Calculated properties

Y5MgZn4 (P4/mmm) was studied in r2SCAN meta-GGA, where its resistivity–mean free path product along the worst axis equals 22.7 ×10⁻¹⁶ Ω m².